Simulation summary

Task: estimate the PBE0 result for CsAcSe2 (P63/mmc) (+1.6% biaxial strain in the (11-20) plane).
Answer: calculated band gap 3.96 eV

Q: What does HSEsol give for HgTlBiSnBr4 (Cm, no. 8)?
A: The calculated band gap is 1.32 eV.

Q: What does DD-PBE0 give for cubic double perovskite strontium aluminum tantalate (pressure: 2.5 GPa)?
A: The calculated band gap is 5.77 eV.

Q: What does r2SCAN0 give for GeSi2 (Imma, no. 74) (uniaxially strained by -0.5% along [010])?
A: The calculated band gap is 1.72 eV.

Task: estimate the HSE06 hybrid DFT result for Ta2PtPd (Cmmm, no. 65) (under biaxial strain of +1% in the (001) plane).
Answer: calculated band gap 0.00 eV

Q: What does HISS+SOC give for Mg3Pt2ZnSi2 (P3m1, no. 156)?
A: The calculated band gap is 0.00 eV.

Task: estimate the revPBE0 result for Mg2SeTe (P3m1, no. 156) (pressure: 6 GPa).
Answer: calculated band gap 3.65 eV

Task: estimate the r2SCAN meta-GGA result for Tl2SCl4IBr (I4mm, no. 107).
Answer: calculated band gap 1.45 eV